Calculated properties

Compound & Case & Method & Remark & Result \\
\hline
otherwise bare InP(111)A-(2 × 2) surface & reaction AsH2C(CH3)3(g) + CH3* → AsHC(CH3)3* + CH4(g) (exchange with a surface group; the molecule's H atom bonds to the surface group's C atom, and the rest of the molecule stays on the surface) at a surface In atom, with an H-terminated P neighbour, 1.80 nm² supercell & r2SCAN+rVV10 & - & ΔE_ZPE of the intrinsic activation barrier (adsorbed state → TS) -0.07 eV; change in the transition-state energy on including ZPE, versus separated reactants -0.06 eV; ZPE correction to the adsorption energy of the unreacted adsorbed state 0.01 eV; zero-point vibrational contribution to the energy of reaction, from isolated reactants to isolated products 0.04 eV \\
clean germanium (001) surface with a 2×1 reconstruction & reaction AsH2C(CH3)3(g) → AsHC(CH3)3* + H* (dissociative adsorption; AsHC(CH3)3 goes to the Ge atom and H to the Sn atom) at the two atoms of one dimer (bare Ge and bare Sn), A = 2.56 nm² per surface cell & r2SCAN+rVV10 & - & ΔE_ZPE of the intrinsic activation barrier (adsorbed state → TS) -0.09 eV; change in the transition-state energy on including ZPE, versus separated reactants -0.08 eV; ZPE correction to the adsorption energy of the unreacted adsorbed state 0.02 eV; difference in zero-point energy between the product and the separated reactants (product minus reactants) -0.02 eV \\
(0001) LaF₃ & ligand transfer F* + GeCl4 → Cl* + GeFCl3, which hands Cl to a top La atom (originally bonded to 9 F), surface area of 1.33 nm² per cell & r2SCAN+rVV10 & other bonds change too; the saddle may be that of another motion & change in zero-point energy from the adsorbed state to the transition state 0.00 eV; difference in zero-point vibrational energy between the transition state and the separated reactants 0.02 eV \\
Al(111) clean surface & reaction AlMe2* → AlMe* + Me* (further dissociation; following AlMe3 → AlMe2* + Me*; the grafted Al is bonded to two Al of the surface), A = 1.10 nm² per surface cell & r2SCAN+rVV10 & - & ΔZPE‡ 0.01 eV; change in the calculated reaction energy on including ZPE 0.01 eV \\
amorphous Si₃N₄ with NH₂ and NH surface densities of 4.3 and 4.3 nm⁻² & etch step (*N)3Si(NH2) + HF(g) + NH3(g) → (*N)2SiF(NH2) + *NH + NH3(g) (HF breaking the Si-N back bond, with NH3 as the proton's relay), Si center with Si-N distances of 1.72, 1.75, 1.77 and 1.77 Å before reaction, 1.77 Å bond cleaved, 1.16 nm² simulation cell & r2SCAN+rVV10 & one patch of a glass that a learned potential made; one site of one small amorphous model; the surface is metastable, as it has a lower form & vibrational zero-point correction to ΔE‡ with respect to the pre-reaction adsorption complex -0.10 eV; zero-point energy correction to the co-adsorption energy of the two reactant molecules 0.23 eV \\
clean GaAs(110) under −3.0% biaxial strain & reaction AsH3(g) → AsH2* + H* (dissociative adsorption; AsH2 goes to the Ga atom and H to the As atom) at two bonded surface atoms (bare Ga and bare As), A = 1.27 nm² per surface cell & r2SCAN+rVV10 & - & ΔE_ZPE of the intrinsic activation barrier (adsorbed state → TS) -0.10 eV; change in the transition-state energy on including ZPE, versus separated reactants -0.04 eV; ZPE correction to the adsorption energy of the unreacted adsorbed state 0.06 eV; difference in zero-point energy between the product and the separated reactants (product minus reactants) 0.02 eV \\
Si(100)-2×1 slab with one NH₂ on every dimer atom on one side of the row and one H on every dimer atom on the other & reaction N-H* + SiH2(NEt2)2 → N-SiH2(NEt2)* + HNEt2 (first ligand exchange), in-plane supercell area of 1.18 nm² & r2SCAN+rVV10 & crowded by its periodic images & ΔZPE‡ relative to the adsorbed pre-reaction complex 0.00 eV; vibrational zero-point contribution to the saddle-point energy relative to the reactants at infinite separation -0.01 eV \\
H/Ge(111) & reaction Si2Cl6(g) + H* → SiCl3* + SiHCl3(g) (exchange with a surface group; the two bonds swap partners) at a surface Ge atom, A = 1.25 nm² per surface cell & r2SCAN+rVV10 & - & ΔE_ZPE of the intrinsic activation barrier (adsorbed state → TS) 0.00 eV; change in the transition-state energy on including ZPE, versus separated reactants 0.00 eV; ZPE correction to the adsorption energy of the unreacted adsorbed state 0.01 eV; zero-point vibrational contribution to the energy of reaction, from isolated reactants to isolated products 0.03 eV \\
1L MoS₂ with a top-layer S vacancy concentration of 1/16 & etch step O2(g) → O (on 1 Mo and 1 S) + O (on 3 Mo) (O2 breaking its O-O bond), simulation cell of 1.40 nm² & r2SCAN+rVV10 & - & vibrational zero-point correction to ΔE‡ with respect to the pre-reaction adsorption complex -0.06 eV; transition-state ZPVE relative to that of the separated reactants 0.03 eV; zero-point energy correction to the adsorption energy prior to reaction 0.09 eV; ΔE_ZPE for forming the product from the separated reactants 0.09 eV \\
Si0.5Ge0.5(100)-(2×1), with one H on each dimer atom & etch step (*Ge)(*Si)(*SiH)GeF + HF(g) + H2O(g) → (*Ge)(*Si)GeF2 + *SiH2 + H2O(g) (HF breaking the Ge-Si dimer bond, with H2O as the proton's relay), at the Ge that starts bonded to F at 1.77, Si at 2.40, Si at 2.46 and Ge at 2.44 Å, whose 2.46 Å bond breaks, 1.22 nm² cell & r2SCAN+rVV10 & one random arrangement of the alloy & vibrational zero-point correction to ΔE‡ with respect to the pre-reaction adsorption complex -0.09 eV; transition-state ZPVE relative to that of the separated reactants 0.08 eV; zero-point energy correction to the co-adsorption energy of the two reactant molecules 0.17 eV; vibrational zero-point energy of the separated products relative to that of the separated reactants 0.02 eV \\
H-covered 4H-SiC(11-20) & reaction Cl(g) + H* → HCl(g) (abstraction by a radical) at a surface Si atom, A = 1.07 nm² per surface cell & r2SCAN+rVV10 & other bonds change too & zero-point correction to the activation barrier, from the start of the path -0.07 eV; change in the transition-state energy on including ZPE, versus separated reactants -0.05 eV; zero-point vibrational contribution to the energy of reaction, from isolated reactants to isolated products -0.06 eV \\
Al₂O₃ (amorphous, clean surface) & etch step *AlBr + HBr(g) → *AlBr-Br + H (on 1 Br) (HBr splitting its H-Br bond; once the site has reacted with 1 HBr), one Al whose initial neighbour distances are O 1.71, O 1.79, O 1.82, Br 2.27 Å, in a 1.11 nm² cell & r2SCAN+rVV10 & one patch of a glass that a learned potential made & vibrational zero-point correction to ΔE‡ with respect to the pre-reaction adsorption complex -0.02 eV; transition-state ZPVE relative to that of the separated reactants 0.01 eV; zero-point energy correction to the adsorption energy prior to reaction 0.03 eV \\
m-HfO₂(-111) fluorinated to 18.3 F per nm² & ligand transfer F* + SnCl4 → Cl* + SnFCl3, which hands Cl to a top Hf atom (originally bonded to 5 F and 3 O), surface area of 1.31 nm² per cell & r2SCAN+rVV10 & the saddle may be that of another motion; the starting site has a lower form; the surface is metastable, as it has a lower form & change in zero-point energy from the adsorbed state to the transition state 0.00 eV; difference in zero-point vibrational energy between the transition state and the separated reactants 0.01 eV \\
bare InAs(110) & etch step *InCl + Cl2(g) → *InCl-Cl + Cl (on 1 As), where Cl is shared with In (Cl2 splitting its Cl-Cl bond; once the site has reacted with 1 Cl2), 1.57 nm² cell & r2SCAN+rVV10 & the saddle covers only a later part of the step & zero-point energy correction to the activation barrier, measured from the initial state of the path -0.01 eV; difference in zero-point vibrational energy between the transition state and the separated reactants 0.02 eV \\
OCH₃-terminated α-cristobalite SiO₂(101) at 4.9 OCH₃ nm⁻² & etch step (*O)3Si(OCH3) + HF(g) + NH3(g) → (*O)3SiF + CH3OH(g) + NH3(g) (HF replacing OCH3, with NH3 as the proton's relay), simulation cell of 1.63 nm² & r2SCAN+rVV10 & the saddle covers only part of the step & vibrational zero-point correction to ΔE‡ with respect to the pre-reaction adsorption complex -0.01 eV; transition-state ZPVE relative to that of the separated reactants 0.16 eV \\
(100) LiF & ligand transfer F* + SiF2Cl2 → Cl* + SiF3Cl, which hands Cl to a top Li atom (originally bonded to 5 F), surface area of 1.18 nm² per cell & r2SCAN+rVV10 & - & change in zero-point energy from the adsorbed state to the transition state 0.01 eV; difference in zero-point vibrational energy between the transition state and the separated reactants 0.00 eV; ZPE correction to the adsorption energy before reaction -0.01 eV; difference in zero-point vibrational energy between the separated products and the separated reactants 0.02 eV \\